First-principles data

rev-vdW-DF2 run on two-layer SnS2 with antiparallel alignment and atomic planes ordered AbC AcB from bottom to top, biaxially strained by -4%, stacking written from the bottom layer up, anion sites capitalized (remark: not checked against measurements; sensitive to the choice of valence shells) finished: perpendicular distance between facing atomic planes of neighbouring layers = 3.017 Å
r²SCAN run on atomic vacancy on the (10-11)-oriented surface of HCP ruthenium, in a larger cell of 144 sites, ideal cut, lowest-energy termination (remark: this method missed its lab check on pure metals' adatoms; may include the magnetism of the slab's underside; uses lower magnetic states in which it wasn't relaxed) finished: hopping barrier along [010] = 1.11 eV, hopping barrier across [010] = 1.47 eV
r²SCAN run on amorphous InGaZnO4 of low density (5.53 g/cm³), O atom (of a hydroxyl; neighbours Zn at 2.19 Å (which has 4 O), In at 2.20 Å (5 O), In at 2.28 Å (6 O); H at 0.971 Å; 0.97 Å from the defect) at an O vacancy holding two H (charge +2; as one H on metal and a hydroxyl; the missing O was bonded to 1 In and 2 Ga; nearest metals Ga at 1.7 Å, In at 2.2 Å, Ga at 2.5 Å, Zn at 3.0 Å and Ga at 3.5 Å) (remark: such values missed their lab check; a learned potential made the glass) finished: oxygen-17 quadrupolar coupling C_Q = -6.00 MHz, EFG asymmetry parameter η = 0.81
HSE06 ΔSCF on r2SCAN+rVV10 geometries run on α-cristobalite SiO2(101) surface with 4.9 single silanol groups per nm², O atom (in C10H11HfO; bonded to H and Hf; accepting an H bond from O, donating an H bond to O) of the adsorbed product of the step O-Hf(C5H5)2Cl* + H2O → O-Hf(C5H5)2(OH)* + HCl (earlier: HfCp2Cl2 binds at O-H and loses Cl as HCl), θ = 0.61 nm⁻² (remark: not checked against measurements; the product may have lower forms) finished: O 1s chemical shift referenced to the oxygen atom bonded to 2 H in the free H2O molecule = -3.08 eV
rev-vdW-DF2//r2SCAN+rVV10 run on (2×1) Si(100) with Cl on every dimer atom, one each, etch step (*Si)SiCl3 + HCl(g) → *SiH + SiCl4(g) (HCl breaking the last Si-Si back bond; once the site has reacted with 2 HCl), cell area 1.18 nm² (remark: not checked against measurements; includes the strain of a crowded layer; other bonds change too) finished: energy of reaction between the separated reactants and the separated products = -1.44 eV, ΔE_rxn (separated reactants → adsorbed products, before desorption) = -1.82 eV, desorption energy of the volatile product = 0.38 eV
PBE0-D3(BJ)/SMD//B3LYP-D4 run on HF2⁻ attack on a GeH(GeH3)2-SiH3 cluster representing SiGe with Ge–Si bond rupture in aqueous medium, explicit solvation by 3 extra waters, 1 molar etchant, direct channel, not via an adduct (remark: this method missed its lab check; the change with temperature is unreliable; ωB97M-V's barriers for Ge and SiGe are far above those from measured etch rates) finished: log10 of the per-bond transition state theory rate in s⁻¹ at 80 °C in 1 M etchant = -15.7
transition-state theory on rev-vdW-DF2//r2SCAN+rVV10 run on disordered RuO2 layer on Ru(0001), with 3.8 OH per nm² (a model of ruthenium's native oxide), reaction HfCl4 → HfCl3* + Cl* at a full inhibitor layer of bis(dimethylamino)dimethylsilane (bound by SiMe2(NMe2)2 + H* → SiC4H12N* + C2H7N; 1.9 per nm²), 1.57 nm² cell, gas at 10 Pa (remark: not checked against measurements; its electronic state is in doubt; one patch of a glass that a learned potential made; with estimated vibrations) finished: log10 of the forward turnover frequency in s⁻¹ at 250 °C, neglecting the reverse reaction = 4.1
optB86b-vdW run on HfS2 on GaS (antiparallel heterobilayer, AbbA BaC stacking), stacking notation starts at the bottom, capitals mark anions, common in-plane lattice imposed on the layers (remark: not checked against measurements) finished: potential step (top vacuum minus bottom vacuum) = -9.8 mV, ω_shear (rigid layers) = 12.7 1/cm, interlayer breathing mode frequency in the rigid-layer approximation = 31.1 1/cm